Computed values

[r²SCAN on r²SCAN+rVV10 geometries] a free-standing (001) film of 6 cation layers cut from polar orthorhombic (Pca21) HfO2, polar axis c, 1×2 cell, with 2 × (OH⁻ added on the positive face and H⁺ added on the negative face), doped with 1 Ba for Hf and 1 O vacancy per 52 Å² cell, dopants in the middle layers (remark: not checked against measurements; the doped film is only metastable; includes a lasting rearrangement of the host): solution energy (taking up rock-salt BaO and giving off monoclinic HfO2) = 0.581 eV per Ba